First-principles data

Formula & Symmetry & Case & Functional & Remark & Ionization potential [eV] \\
\hline
vanadium(III) oxide chloride (VOCl) & Pmmn & nanosheet, 2-layer slab & r2SCAN+D3(BJ) & - & 5.73 \\
RhTaO4 & I41md & (110) surface, 4.7 Å film & BLYP & - & 6.98 \\
H4NBr & P-43m & (110) surface, 11.2 Å film & r2SCAN & - & 5.86 \\
PbSb2O6-type strontium metaantimonate & P-31m & (11-20) facet, 5.4-Å-thick slab & HSE06 & - & 7.81 \\
Hf4TiSnS12 & P-1 & nanosheet, 1-layer-thick film & r2SCAN+D3(BJ) & - & 6.70 \\
wurtzite boron phosphide & P63mc & (11-20) facet, 8.0-Å-thick slab & PBE & - & 5.66 \\
chalcopyrite CuGaSe2 & I-42d & (110) surface, 5.9 Å film & PBEsol & - & 5.32 \\
GaAl2N3 & Imm2 & (010) facet, 4.7-Å-thick slab & PBEsol & - & 5.39 \\
InP & - & (110) film, about 8 Å thick, with Sb for the outermost P & PBE+D3 & - & 4.21 \\
HfZr2Se6 & R-3 & sheet, 1 layer & LDA & - & 5.74 \\
CuPt-ordered InGaSb2 & R3m & (11-20) surface, 8.9 Å film & vdW-DF-cx & - & 4.51 \\
chalcopyrite lithium indium telluride & - & (110) facet, 9.2-Å-thick slab & r2SCAN & - & 5.86 \\
CsKSnCl6 & F-43m & (110) facet, 7.4-Å-thick slab & WC & - & 7.19 \\
InGaN2 & P3m1 & (11-20) surface, 5.0 Å film & LDA & - & 5.64 \\
Sb4S3Te3 & - & nanosheet & optB88-vdW & - & 5.60 \\
cubic potassium silicofluoride & Fm-3m & (110) facet, 5.7-Å-thick slab & PBEsol & - & 8.26 \\
diamond cubic Si & Fd-3m & (110) surface, 9.7 Å film, hydrogen-capped & SCAN & - & 4.94 \\
PbFCl & P63/mmc & (11-20) facet, 8.5-Å-thick slab & LDA & - & 6.81 \\
rucklidgeite (PbBi2Te4) & - & nanosheet, 1-layer-thick film & HSE06 & - & 5.73 \\
w-BN & P63mc & (10-10) surface, 6.6 Å film & HSEsol & - & 6.53 \\
Al2TeSe & - & nanosheet & PBE & doubtful & 5.31 \\
Ga2AlP2As & P3m1 & (11-20) facet, 9.8-Å-thick slab & PBE & - & 5.32 \\
Cd5STe4 & R3m & (11-20) facet, 6.9-Å-thick slab & PBE+D3 & - & 5.39 \\
CdZnSeTe & R3m & (11-20) surface, 4.3 Å film & WC & - & 5.60 \\